Relaxed structures from a DFT study of Mn substituting for Al at the coincidence interface of IrAl(110) with Ta-terminated WC-type TaN(0001)

They can include metastable forms and reference structures, such as a clean host or a free molecule. Learned potentials proposed many of the starting structures, and made any amorphous part.

A periodic cell (Al53Ir54MnN48Ta64, net moment 4 μB), relaxed in r2SCAN with the first 50 atoms held:
220
Lattice="8.9807 4.2335 0 -8.9807 8.4671 0 -0.5475 1.3397 24.128" pbc="T T T"
Ir -3.8 4.729 0.184
Ir -0.781 4.679 0.174
Ir 2.305 4.663 0.249
Al 0.721 6.828 0.224
Al 3.76 6.801 0.234
Al -5.242 6.853 0.241
Al -2.272 6.851 0.223
Ir -0.743 9.007 0.238
Ir 2.211 8.989 0.209
Al -2.178 2.548 0.258
Al 0.869 2.566 0.292
Al 3.873 2.607 0.28
Ir 5.349 4.683 0.311
Ir 8.356 4.711 0.299
Ir -6.637 8.971 0.268
Ir -3.69 8.994 0.253
Al -2.155 11.092 0.263
Al 0.787 11.089 0.253
N 6.431 4.882 20.532
N 3.621 5.139 20.525
N 0.834 5.423 20.512
N -1.95 5.707 20.502
N -4.744 5.977 20.511
N 5.324 7.54 20.527
N 2.542 7.819 20.501
N -0.244 8.087 20.492
N -3.048 8.346 20.498
N -5.87 8.606 20.514
N 1.433 10.465 20.53
N -1.383 10.711 20.544
N 0.279 13.097 20.529
N 1.943 2.751 20.558
N -0.867 3.027 20.556
N -4.211 10.957 20.553
Ta -1.684 7.385 21.946
Ta 0.398 1.987 22.042
Ta 4.907 4.146 22.007
Ta 2.093 4.402 21.99
Ta -0.686 4.708 21.983
Ta -3.432 4.993 21.979
Ta 6.559 6.486 22.028
Ta 3.816 6.78 21.996
Ta 1.089 7.094 21.966
Ta -4.498 7.653 21.966
Ta -7.346 7.911 21.991
Ta 2.78 9.493 21.986
Ta -0.026 9.739 22.005
Ta -2.857 9.975 22.02
Ta -5.717 10.211 22.03
Ta -1.227 12.38 22.002
Al -2.229 4.694 2.301
Al 0.777 4.698 2.306
Al 0.776 8.94 2.349
Al 3.759 8.932 2.322
Ir -0.697 2.58 2.404
Ir 2.309 2.575 2.433
Al 3.79 4.702 2.355
Al 6.798 4.705 2.396
Ir -6.695 6.836 2.422
Ir -3.714 6.83 2.39
Ir -0.729 6.818 2.366
Ir 2.267 6.818 2.366
Ir 5.273 6.818 2.384
Al -8.168 8.941 2.409
Al -5.18 8.944 2.399
Al -2.201 8.945 2.377
Ir -3.679 11.05 2.455
Ir -0.695 11.063 2.45
Al -2.205 2.587 4.487
Al 0.794 2.588 4.508
Al 3.791 2.587 4.528
Ir -3.705 4.702 4.472
Ir -0.711 4.702 4.47
Ir 2.284 4.704 4.486
Ir 5.281 4.705 4.515
Ir 8.276 4.705 4.536
Al -5.202 6.818 4.508
Al -2.211 6.816 4.484
Al 0.784 6.816 4.468
Al 3.779 6.818 4.471
Ir -6.691 8.936 4.538
Ir -3.699 8.932 4.528
Ir -0.708 8.932 4.508
Ir 2.283 8.934 4.486
Al -2.2 11.053 4.538
Al 0.79 11.053 4.529
Ir -0.709 2.583 6.61
Ir 2.282 2.591 6.627
Al -2.199 4.703 6.583
Al 0.79 4.703 6.592
Al 3.779 4.702 6.615
Al 6.769 4.7 6.638
Ir -6.698 6.813 6.63
Ir -3.702 6.815 6.602
Ir -0.704 6.821 6.583
Ir 2.29 6.82 6.579
Ir 5.282 6.816 6.589
Al -8.199 8.932 6.649
Al -5.204 8.933 6.646
Al -2.209 8.936 6.632
Al 0.793 8.937 6.613
Al 3.79 8.938 6.594
Ir -3.708 11.057 6.644
Ir -0.713 11.051 6.648
Al -2.203 2.594 8.745
Ir -3.681 4.7 8.667
Ir -0.696 4.712 8.67
Ir 2.285 4.718 8.698
Ir 5.263 4.714 8.729
Al -2.186 6.82 8.727
Al 0.812 6.822 8.711
Al 3.8 6.827 8.721
Ir -6.736 8.933 8.727
Ir -3.7 8.932 8.716
Ir -0.7 8.927 8.713
Ir 2.306 8.923 8.688
Al 0.775 2.589 8.773
Al 3.755 2.564 8.812
Ir 8.245 4.702 8.754
Al -5.201 6.832 8.786
Al -2.236 11.044 8.819
Al 0.769 11.045 8.816
Ir -3.632 6.8 10.825
Ir -0.627 6.828 10.822
Al 0.853 8.905 10.819
Al 3.874 8.954 10.833
Ir 2.208 2.649 10.925
Ir -0.746 2.655 10.887
Al -2.151 4.74 10.857
Al 0.786 4.741 10.87
Al 3.739 4.742 10.878
Al 6.708 4.735 10.896
Ir -6.706 6.755 10.891
Ir 2.345 6.853 10.854
Ir 5.292 6.878 10.87
Al -8.248 8.943 10.891
Mn -5.247 8.914 10.932
Al -2.205 8.904 10.852
Ir -0.798 11.028 10.949
Ir -3.808 11.097 10.952
Ta 0.534 2.064 13.246
Ta -3.512 4.938 13.246
Ta 6.68 6.534 13.233
Ta 3.821 6.768 13.22
Ta 0.959 7.013 13.205
Ta -1.854 7.279 13.221
Ta 5.044 4.219 13.286
Ta 2.192 4.467 13.264
Ta -0.668 4.703 13.252
Ta -4.59 7.577 13.252
Ta -7.322 7.895 13.289
Ta 2.659 9.434 13.258
Ta -0.117 9.743 13.258
Ta -2.863 10.026 13.268
Ta -5.635 10.292 13.258
Ta -1.119 12.417 13.303
N 1.994 2.791 14.723
N -0.824 3.035 14.71
N 3.669 5.165 14.741
N 0.837 5.42 14.723
N -1.988 5.673 14.72
N -4.795 5.933 14.724
N 5.328 7.516 14.7
N 2.504 7.779 14.69
N -0.303 8.056 14.69
N -3.09 8.337 14.722
N 1.402 10.454 14.734
N -1.382 10.739 14.742
N -4.18 11.007 14.737
N 6.493 4.907 14.755
N -5.873 8.614 14.751
N -8.662 8.885 14.761
Ta 1.027 7.089 16.148
Ta 0.483 2.073 16.178
Ta 4.975 4.189 16.184
Ta 2.16 4.449 16.168
Ta -0.653 4.707 16.158
Ta -3.463 4.968 16.156
Ta 6.652 6.565 16.17
Ta 3.839 6.825 16.158
Ta -1.777 7.355 16.152
Ta -4.577 7.622 16.167
Ta -7.376 7.892 16.185
Ta 2.713 9.467 16.162
Ta -0.087 9.738 16.167
Ta -2.888 10.009 16.175
Ta -5.691 10.277 16.178
Ta -1.197 12.393 16.192
N 1.969 2.777 17.636
N -0.841 3.039 17.631
N 6.46 4.894 17.642
N 3.65 5.155 17.631
N 0.842 5.419 17.617
N -1.963 5.683 17.611
N -4.766 5.95 17.614
N 5.333 7.535 17.621
N 2.529 7.801 17.612
N -0.274 8.069 17.608
N -3.078 8.336 17.615
N -5.883 8.602 17.629
N -8.69 8.867 17.642
N 1.411 10.451 17.624
N -1.394 10.717 17.632
N -4.201 10.981 17.637
Ta 0.466 2.064 19.098
Ta 4.956 4.177 19.096
Ta 2.148 4.44 19.085
Ta -0.654 4.707 19.075
Ta -3.454 4.977 19.071
Ta 6.639 6.561 19.09
Ta 3.838 6.826 19.076
Ta 1.039 7.095 19.061
Ta -1.76 7.363 19.057
Ta -4.566 7.628 19.071
Ta -7.378 7.891 19.089
Ta 2.727 9.48 19.073
Ta -0.077 9.745 19.079
Ta -2.886 10.007 19.087
Ta -5.7 10.268 19.094
Ta -1.212 12.385 19.099

A periodic cell (Al53Ir54MnN48Ta64, net moment 3.9 μB), relaxed in r2SCAN with the first 50 atoms held:
220
Lattice="8.9807 4.2335 0 -8.9807 8.4671 0 -0.5475 1.3397 24.128" pbc="T T T"
Ir -3.8 4.729 0.184
Ir -0.781 4.679 0.174
Ir 2.305 4.663 0.249
Al 0.721 6.828 0.224
Al 3.76 6.801 0.234
Al -5.242 6.853 0.241
Al -2.272 6.851 0.223
Ir -0.743 9.007 0.238
Ir 2.211 8.989 0.209
Al -2.178 2.548 0.258
Al 0.869 2.566 0.292
Al 3.873 2.607 0.28
Ir 5.349 4.683 0.311
Ir 8.356 4.711 0.299
Ir -6.637 8.971 0.268
Ir -3.69 8.994 0.253
Al -2.155 11.092 0.263
Al 0.787 11.089 0.253
N 6.431 4.882 20.532
N 3.621 5.139 20.525
N 0.834 5.423 20.512
N -1.95 5.707 20.502
N -4.744 5.977 20.511
N 5.324 7.54 20.527
N 2.542 7.819 20.501
N -0.244 8.087 20.492
N -3.048 8.346 20.498
N -5.87 8.606 20.514
N 1.433 10.465 20.53
N -1.383 10.711 20.544
N 0.279 13.097 20.529
N 1.943 2.751 20.558
N -0.867 3.027 20.556
N -4.211 10.957 20.553
Ta -1.684 7.385 21.946
Ta 0.398 1.987 22.042
Ta 4.907 4.146 22.007
Ta 2.093 4.402 21.99
Ta -0.686 4.708 21.983
Ta -3.432 4.993 21.979
Ta 6.559 6.486 22.028
Ta 3.816 6.78 21.996
Ta 1.089 7.094 21.966
Ta -4.498 7.653 21.966
Ta -7.346 7.911 21.991
Ta 2.78 9.493 21.986
Ta -0.026 9.739 22.005
Ta -2.857 9.975 22.02
Ta -5.717 10.211 22.03
Ta -1.227 12.38 22.002
Al -2.229 4.693 2.301
Al 0.776 4.697 2.307
Al 0.776 8.939 2.349
Al 3.759 8.931 2.323
Ir -0.698 2.579 2.405
Ir 2.308 2.574 2.434
Al 3.789 4.701 2.355
Al 6.798 4.704 2.395
Ir -6.695 6.835 2.422
Ir -3.714 6.829 2.391
Ir -0.729 6.817 2.367
Ir 2.266 6.817 2.368
Ir 5.272 6.818 2.385
Al -8.169 8.94 2.409
Al -5.18 8.944 2.399
Al -2.201 8.944 2.376
Ir -0.695 11.062 2.449
Ir -3.68 11.048 2.454
Al -2.205 2.585 4.488
Al 0.791 2.586 4.508
Al 3.79 2.584 4.527
Ir -3.705 4.702 4.475
Ir -0.713 4.7 4.473
Ir 2.281 4.7 4.488
Ir 5.279 4.701 4.514
Ir 8.275 4.703 4.535
Al -5.201 6.818 4.509
Al -2.211 6.815 4.485
Al 0.782 6.815 4.471
Al 3.779 6.816 4.474
Ir -6.692 8.934 4.54
Ir -3.699 8.931 4.529
Ir -0.708 8.931 4.508
Ir 2.283 8.935 4.489
Al -2.2 11.051 4.535
Al 0.789 11.052 4.528
Ir -0.71 2.578 6.612
Ir 2.281 2.582 6.631
Al -2.199 4.7 6.59
Al 0.786 4.702 6.593
Al 3.778 4.7 6.611
Al 6.769 4.699 6.637
Ir -6.701 6.816 6.633
Ir -3.702 6.82 6.607
Ir -0.709 6.823 6.586
Ir 2.288 6.818 6.579
Ir 5.283 6.811 6.589
Al -8.201 8.93 6.65
Al -5.205 8.931 6.647
Al -2.209 8.933 6.635
Al 0.789 8.935 6.612
Al 3.791 8.934 6.593
Ir -3.707 11.05 6.643
Ir -0.715 11.049 6.646
Ir -3.692 4.692 8.662
Ir -0.685 4.712 8.668
Ir 2.287 4.716 8.695
Ir 5.265 4.708 8.725
Al 0.808 6.822 8.713
Al 3.799 6.822 8.72
Ir -3.719 8.932 8.736
Ir -0.708 8.929 8.716
Ir 2.3 8.922 8.685
Al -2.202 2.604 8.762
Al 0.77 2.587 8.774
Al 3.754 2.579 8.794
Ir 8.247 4.697 8.751
Al -5.202 6.814 8.769
Al -2.192 6.805 8.752
Ir -6.723 8.93 8.753
Al -2.236 11.04 8.814
Al 0.767 11.044 8.814
Ir -3.683 6.817 10.831
Ir -0.614 6.848 10.842
Al 0.869 8.914 10.816
Al 3.879 8.943 10.819
Ir -0.737 2.638 10.906
Ir 2.21 2.638 10.914
Al 0.777 4.737 10.857
Al 3.731 4.726 10.878
Al 6.705 4.724 10.892
Mn -2.164 4.753 10.9
Ir -6.705 6.774 10.889
Ir 2.344 6.849 10.854
Ir 5.278 6.843 10.884
Al -8.271 8.941 10.897
Al -5.248 8.922 10.886
Al -2.198 8.895 10.858
Ir -3.807 11.073 10.935
Ir -0.799 11.025 10.951
Ta -0.67 4.7 13.241
Ta -3.505 4.938 13.233
Ta 6.68 6.528 13.236
Ta 3.819 6.767 13.222
Ta 0.96 7.015 13.21
Ta -1.847 7.296 13.225
Ta 0.535 2.061 13.251
Ta 5.041 4.221 13.281
Ta 2.186 4.471 13.262
Ta -4.588 7.592 13.255
Ta -7.319 7.897 13.286
Ta 2.667 9.43 13.254
Ta -0.114 9.74 13.256
Ta -2.866 10.028 13.268
Ta -5.639 10.294 13.266
Ta -1.118 12.418 13.304
N 1.994 2.792 14.726
N -0.824 3.035 14.709
N 3.667 5.166 14.739
N 0.836 5.421 14.724
N -1.987 5.674 14.714
N -4.792 5.937 14.717
N 5.33 7.516 14.698
N 2.506 7.78 14.692
N -0.301 8.057 14.694
N -3.09 8.342 14.725
N 1.403 10.454 14.729
N -1.382 10.739 14.74
N -4.18 11.008 14.737
N 6.493 4.906 14.757
N -5.872 8.62 14.751
N -8.66 8.884 14.761
Ta 1.028 7.09 16.15
Ta 0.483 2.074 16.179
Ta 4.974 4.189 16.183
Ta 2.16 4.45 16.168
Ta -0.653 4.709 16.155
Ta -3.463 4.97 16.151
Ta 6.653 6.565 16.169
Ta 3.84 6.826 16.158
Ta -1.777 7.356 16.153
Ta -4.576 7.624 16.167
Ta -7.375 7.893 16.184
Ta 2.714 9.469 16.159
Ta -0.086 9.739 16.167
Ta -2.887 10.01 16.176
Ta -5.691 10.278 16.18
Ta -1.197 12.393 16.192
N 1.969 2.778 17.637
N -0.84 3.04 17.63
N 6.461 4.894 17.642
N 3.65 5.155 17.631
N 0.842 5.419 17.617
N -1.963 5.684 17.609
N -4.765 5.951 17.612
N 5.333 7.536 17.62
N 2.529 7.802 17.611
N -0.273 8.07 17.608
N -3.078 8.337 17.615
N -5.883 8.602 17.63
N -8.69 8.867 17.642
N 1.412 10.452 17.622
N -1.393 10.718 17.632
N -4.201 10.982 17.637
Ta 0.466 2.064 19.098
Ta 4.956 4.177 19.096
Ta 2.148 4.441 19.085
Ta -0.654 4.708 19.074
Ta -3.454 4.977 19.07
Ta 6.639 6.561 19.09
Ta 3.838 6.827 19.075
Ta 1.039 7.096 19.062
Ta -1.76 7.363 19.058
Ta -4.566 7.628 19.071
Ta -7.378 7.892 19.089
Ta 2.727 9.48 19.072
Ta -0.076 9.746 19.079
Ta -2.886 10.007 19.087
Ta -5.7 10.268 19.095
Ta -1.212 12.385 19.099

A periodic cell (Al53Ir54MnN48Ta64, net moment 4.5 μB), relaxed in r2SCAN with the first 50 atoms held:
220
Lattice="8.9807 4.2335 0 -8.9807 8.4671 0 -0.5475 1.3397 24.128" pbc="T T T"
Ir -3.8 4.729 0.184
Ir -0.781 4.679 0.174
Ir 2.305 4.663 0.249
Al 0.721 6.828 0.224
Al 3.76 6.801 0.234
Al -5.242 6.853 0.241
Al -2.272 6.851 0.223
Ir -0.743 9.007 0.238
Ir 2.211 8.989 0.209
Al -2.178 2.548 0.258
Al 0.869 2.566 0.292
Al 3.873 2.607 0.28
Ir 5.349 4.683 0.311
Ir 8.356 4.711 0.299
Ir -6.637 8.971 0.268
Ir -3.69 8.994 0.253
Al -2.155 11.092 0.263
Al 0.787 11.089 0.253
N 6.431 4.882 20.532
N 3.621 5.139 20.525
N 0.834 5.423 20.512
N -1.95 5.707 20.502
N -4.744 5.977 20.511
N 5.324 7.54 20.527
N 2.542 7.819 20.501
N -0.244 8.087 20.492
N -3.048 8.346 20.498
N -5.87 8.606 20.514
N 1.433 10.465 20.53
N -1.383 10.711 20.544
N 0.279 13.097 20.529
N 1.943 2.751 20.558
N -0.867 3.027 20.556
N -4.211 10.957 20.553
Ta -1.684 7.385 21.946
Ta 0.398 1.987 22.042
Ta 4.907 4.146 22.007
Ta 2.093 4.402 21.99
Ta -0.686 4.708 21.983
Ta -3.432 4.993 21.979
Ta 6.559 6.486 22.028
Ta 3.816 6.78 21.996
Ta 1.089 7.094 21.966
Ta -4.498 7.653 21.966
Ta -7.346 7.911 21.991
Ta 2.78 9.493 21.986
Ta -0.026 9.739 22.005
Ta -2.857 9.975 22.02
Ta -5.717 10.211 22.03
Ta -1.227 12.38 22.002
Al -2.228 4.694 2.302
Al 0.776 4.697 2.307
Al 0.776 8.94 2.35
Al 3.761 8.932 2.323
Ir -0.697 2.579 2.401
Ir 2.31 2.575 2.432
Al 3.791 4.702 2.354
Al 6.799 4.705 2.395
Ir -6.693 6.836 2.422
Ir -3.712 6.83 2.389
Ir -0.728 6.818 2.365
Ir 2.267 6.818 2.366
Ir 5.274 6.818 2.382
Al -8.167 8.941 2.409
Al -5.178 8.945 2.4
Al -2.2 8.945 2.377
Ir -0.694 11.065 2.447
Ir -3.677 11.05 2.452
Al -2.202 2.588 4.487
Al 0.795 2.588 4.506
Al 3.794 2.586 4.527
Ir -3.702 4.7 4.47
Ir -0.709 4.698 4.467
Ir 2.287 4.701 4.486
Ir 5.283 4.703 4.511
Ir 8.278 4.706 4.532
Al -5.199 6.82 4.507
Al -2.208 6.817 4.484
Al 0.786 6.816 4.468
Al 3.782 6.818 4.473
Ir -6.69 8.937 4.539
Ir -3.695 8.936 4.527
Ir -0.706 8.936 4.505
Ir 2.285 8.936 4.486
Al -2.197 11.052 4.537
Al 0.791 11.054 4.529
Ir -0.705 2.579 6.607
Ir 2.285 2.585 6.63
Al -2.195 4.714 6.597
Al 0.794 4.702 6.591
Al 3.783 4.703 6.612
Al 6.773 4.7 6.635
Ir -6.701 6.819 6.633
Ir -3.716 6.817 6.588
Ir -0.684 6.82 6.563
Ir 2.298 6.819 6.579
Ir 5.288 6.812 6.585
Al -8.197 8.932 6.65
Al -5.202 8.934 6.648
Al -2.205 8.923 6.649
Al 0.796 8.939 6.612
Al 3.793 8.935 6.591
Ir -3.704 11.056 6.642
Ir -0.713 11.055 6.644
Al -2.198 2.593 8.745
Ir -3.692 4.673 8.671
Ir -0.675 4.689 8.675
Ir 2.293 4.721 8.7
Ir 5.27 4.714 8.73
Mn -2.182 6.824 8.729
Al 0.798 6.826 8.71
Al 3.801 6.825 8.721
Ir 2.312 8.925 8.687
Ir -3.731 8.961 8.745
Ir -0.68 8.96 8.72
Al 0.778 2.588 8.773
Al 3.756 2.586 8.797
Ir 8.25 4.702 8.754
Al -5.177 6.817 8.771
Ir -6.722 8.934 8.756
Al -2.23 11.048 8.816
Al 0.778 11.05 8.815
Al -2.148 4.76 10.844
Ir -3.657 6.806 10.847
Al -2.183 8.894 10.841
Al 0.878 8.919 10.819
Al 3.874 8.952 10.834
Ir 2.21 2.642 10.917
Ir -0.743 2.658 10.894
Al 0.79 4.743 10.871
Al 3.741 4.736 10.88
Al 6.709 4.733 10.896
Ir -6.693 6.781 10.886
Ir -0.606 6.847 10.853
Ir 2.351 6.854 10.855
Ir 5.296 6.872 10.879
Al -8.267 8.949 10.896
Al -5.237 8.922 10.888
Ir -3.803 11.08 10.943
Ir -0.794 11.034 10.957
Ta 0.533 2.066 13.25
Ta -3.511 4.936 13.246
Ta 6.681 6.534 13.235
Ta 3.822 6.769 13.223
Ta 0.962 7.01 13.211
Ta -1.857 7.278 13.224
Ta 5.043 4.218 13.284
Ta 2.193 4.47 13.263
Ta -0.669 4.703 13.253
Ta -4.598 7.583 13.259
Ta -7.325 7.896 13.284
Ta 2.659 9.429 13.257
Ta -0.121 9.737 13.255
Ta -2.87 10.023 13.262
Ta -5.641 10.29 13.265
Ta -1.121 12.417 13.305
N 1.993 2.792 14.725
N -0.825 3.036 14.713
N 3.669 5.165 14.741
N 0.836 5.42 14.726
N -1.99 5.673 14.721
N -4.796 5.934 14.722
N 5.328 7.515 14.703
N 2.505 7.779 14.693
N -0.304 8.054 14.691
N -3.093 8.337 14.722
N 1.399 10.452 14.73
N -1.385 10.736 14.739
N -4.18 11.006 14.736
N 6.492 4.907 14.756
N -5.876 8.618 14.751
N -8.663 8.884 14.761
Ta 0.482 2.073 16.179
Ta 4.974 4.188 16.183
Ta 2.16 4.449 16.169
Ta -0.654 4.708 16.159
Ta -3.464 4.968 16.156
Ta 6.652 6.565 16.171
Ta 3.839 6.825 16.16
Ta 1.027 7.089 16.15
Ta -1.778 7.355 16.153
Ta -4.579 7.622 16.168
Ta -7.378 7.892 16.184
Ta 2.712 9.468 16.161
Ta -0.088 9.737 16.166
Ta -2.889 10.008 16.174
Ta -5.692 10.277 16.18
Ta -1.198 12.392 16.192
N 1.969 2.777 17.637
N -0.841 3.039 17.632
N 6.46 4.894 17.642
N 3.65 5.155 17.632
N 0.841 5.419 17.618
N -1.964 5.683 17.611
N -4.767 5.95 17.614
N 5.333 7.535 17.622
N 2.528 7.801 17.612
N -0.275 8.069 17.608
N -3.079 8.336 17.615
N -5.884 8.601 17.63
N -8.691 8.866 17.642
N 1.41 10.452 17.623
N -1.395 10.717 17.631
N -4.202 10.981 17.637
Ta 0.466 2.064 19.098
Ta 4.956 4.177 19.097
Ta 2.148 4.44 19.085
Ta -0.654 4.708 19.076
Ta -3.454 4.977 19.071
Ta 6.639 6.561 19.091
Ta 3.837 6.827 19.076
Ta 1.039 7.095 19.062
Ta -1.761 7.363 19.058
Ta -4.567 7.628 19.072
Ta -7.379 7.891 19.089
Ta 2.726 9.48 19.073
Ta -0.077 9.745 19.079
Ta -2.887 10.007 19.087
Ta -5.7 10.268 19.095
Ta -1.212 12.384 19.099

A periodic cell (Al53Ir54MnN48Ta64, net moment 4.1 μB), relaxed in r2SCAN with the first 50 atoms held:
220
Lattice="8.9807 4.2335 0 -8.9807 8.4671 0 -0.5475 1.3397 24.128" pbc="T T T"
Ir -3.8 4.729 0.184
Ir -0.781 4.679 0.174
Ir 2.305 4.663 0.249
Al 0.721 6.828 0.224
Al 3.76 6.801 0.234
Al -5.242 6.853 0.241
Al -2.272 6.851 0.223
Ir -0.743 9.007 0.238
Ir 2.211 8.989 0.209
Al -2.178 2.548 0.258
Al 0.869 2.566 0.292
Al 3.873 2.607 0.28
Ir 5.349 4.683 0.311
Ir 8.356 4.711 0.299
Ir -6.637 8.971 0.268
Ir -3.69 8.994 0.253
Al -2.155 11.092 0.263
Al 0.787 11.089 0.253
N 6.431 4.882 20.532
N 3.621 5.139 20.525
N 0.834 5.423 20.512
N -1.95 5.707 20.502
N -4.744 5.977 20.511
N 5.324 7.54 20.527
N 2.542 7.819 20.501
N -0.244 8.087 20.492
N -3.048 8.346 20.498
N -5.87 8.606 20.514
N 1.433 10.465 20.53
N -1.383 10.711 20.544
N 0.279 13.097 20.529
N 1.943 2.751 20.558
N -0.867 3.027 20.556
N -4.211 10.957 20.553
Ta -1.684 7.385 21.946
Ta 0.398 1.987 22.042
Ta 4.907 4.146 22.007
Ta 2.093 4.402 21.99
Ta -0.686 4.708 21.983
Ta -3.432 4.993 21.979
Ta 6.559 6.486 22.028
Ta 3.816 6.78 21.996
Ta 1.089 7.094 21.966
Ta -4.498 7.653 21.966
Ta -7.346 7.911 21.991
Ta 2.78 9.493 21.986
Ta -0.026 9.739 22.005
Ta -2.857 9.975 22.02
Ta -5.717 10.211 22.03
Ta -1.227 12.38 22.002
Al -2.227 4.696 2.302
Al 0.779 4.699 2.306
Al 0.779 8.942 2.349
Al 3.762 8.934 2.323
Ir -0.695 2.582 2.403
Ir 2.312 2.577 2.432
Al 3.792 4.704 2.355
Al 6.801 4.707 2.395
Ir -6.692 6.838 2.422
Ir -3.711 6.832 2.391
Ir -0.726 6.82 2.366
Ir 2.269 6.82 2.367
Ir 5.275 6.821 2.385
Al -8.165 8.943 2.409
Al -5.177 8.947 2.399
Al -2.197 8.947 2.377
Ir -0.692 11.066 2.45
Ir -3.675 11.052 2.455
Al -2.2 2.591 4.487
Al 0.799 2.591 4.506
Al 3.796 2.59 4.528
Ir -3.701 4.707 4.475
Ir -0.706 4.703 4.469
Ir 2.289 4.704 4.486
Ir 5.286 4.708 4.515
Ir 8.282 4.71 4.535
Al -5.197 6.823 4.509
Al -2.203 6.82 4.484
Al 0.789 6.819 4.469
Al 3.783 6.822 4.474
Ir -6.685 8.941 4.539
Ir -3.691 8.936 4.53
Ir -0.701 8.936 4.508
Ir 2.288 8.94 4.488
Al -2.191 11.057 4.539
Al 0.795 11.058 4.53
Ir -0.7 2.586 6.609
Ir 2.289 2.592 6.629
Al -2.191 4.707 6.584
Al 0.796 4.709 6.593
Al 3.785 4.708 6.613
Al 6.778 4.705 6.638
Ir -6.692 6.826 6.632
Ir -3.693 6.824 6.604
Ir -0.696 6.823 6.58
Ir 2.296 6.821 6.578
Ir 5.29 6.82 6.591
Al -5.196 8.94 6.647
Al -2.195 8.942 6.634
Al 0.801 8.943 6.617
Al 3.795 8.941 6.596
Ir -3.699 11.059 6.644
Ir -0.702 11.06 6.648
Al -8.191 8.936 6.653
Al -2.193 2.599 8.745
Ir -3.666 4.702 8.668
Ir -0.686 4.714 8.668
Ir 2.292 4.724 8.697
Ir 5.272 4.72 8.728
Al -2.175 6.824 8.724
Al 0.821 6.844 8.725
Al 3.805 6.834 8.725
Ir -6.707 8.943 8.748
Ir -3.703 8.942 8.733
Ir -0.702 8.931 8.702
Ir 2.327 8.932 8.676
Al 0.783 2.594 8.771
Al 3.763 2.589 8.796
Ir 8.26 4.707 8.752
Al -5.18 6.824 8.763
Al -2.223 11.05 8.818
Al 0.784 11.037 8.843
Ir -3.617 6.806 10.815
Ir -0.628 6.813 10.819
Al 3.865 8.962 10.832
Ir 2.215 2.645 10.915
Ir -0.737 2.659 10.886
Al -2.149 4.743 10.857
Al 0.794 4.742 10.866
Al 3.741 4.744 10.879
Al 6.711 4.746 10.896
Ir -6.629 6.819 10.88
Ir 2.346 6.854 10.86
Ir 5.298 6.882 10.874
Al -5.202 8.937 10.877
Al -2.153 8.904 10.853
Al -8.25 8.951 10.892
Mn 0.855 8.959 10.902
Ir -3.801 11.092 10.936
Ir -0.808 11.061 10.963
Ta 0.532 2.062 13.247
Ta -3.513 4.936 13.245
Ta 6.681 6.534 13.235
Ta 3.818 6.77 13.219
Ta 0.957 7.006 13.206
Ta -1.857 7.277 13.213
Ta -4.606 7.574 13.248
Ta 5.041 4.216 13.284
Ta 2.191 4.468 13.263
Ta -0.667 4.7 13.251
Ta -7.333 7.883 13.279
Ta 2.651 9.432 13.256
Ta -0.125 9.726 13.271
Ta -2.871 10.02 13.268
Ta -5.641 10.287 13.261
Ta -1.127 12.412 13.305
N 1.991 2.789 14.723
N -0.827 3.034 14.711
N 3.667 5.163 14.74
N 0.834 5.416 14.728
N -1.99 5.671 14.718
N -4.798 5.933 14.722
N 5.326 7.515 14.701
N 2.504 7.774 14.693
N -0.306 8.05 14.694
N -3.096 8.334 14.716
N -5.878 8.613 14.745
N 1.394 10.449 14.734
N -1.392 10.737 14.748
N -4.184 11.005 14.736
N 6.489 4.907 14.756
N -8.666 8.881 14.76
Ta 1.025 7.086 16.149
Ta 0.481 2.071 16.177
Ta 4.972 4.187 16.183
Ta 2.159 4.447 16.169
Ta -0.656 4.706 16.158
Ta -3.466 4.967 16.154
Ta 6.65 6.564 16.17
Ta 3.837 6.824 16.159
Ta -1.781 7.352 16.151
Ta -4.581 7.621 16.165
Ta -7.379 7.89 16.182
Ta 2.71 9.466 16.16
Ta -0.091 9.736 16.17
Ta -2.892 10.006 16.175
Ta -5.694 10.274 16.178
Ta -1.201 12.391 16.193
N 1.968 2.775 17.636
N -0.842 3.038 17.631
N 6.458 4.893 17.642
N 3.648 5.154 17.631
N 0.84 5.417 17.618
N -1.965 5.682 17.61
N -4.768 5.949 17.613
N 5.332 7.534 17.621
N 2.527 7.8 17.611
N -0.276 8.067 17.608
N -3.081 8.334 17.614
N -5.885 8.6 17.628
N -8.692 8.865 17.642
N 1.409 10.451 17.623
N -1.397 10.716 17.633
N -4.204 10.98 17.637
Ta 0.465 2.063 19.097
Ta 4.955 4.176 19.096
Ta 2.147 4.439 19.085
Ta -0.655 4.707 19.075
Ta -3.455 4.976 19.07
Ta 6.638 6.56 19.09
Ta 3.837 6.826 19.075
Ta 1.038 7.095 19.062
Ta -1.762 7.362 19.057
Ta -4.567 7.627 19.07
Ta -7.379 7.891 19.089
Ta 2.726 9.479 19.072
Ta -0.078 9.745 19.079
Ta -2.887 10.006 19.087
Ta -5.701 10.267 19.094
Ta -1.213 12.384 19.099
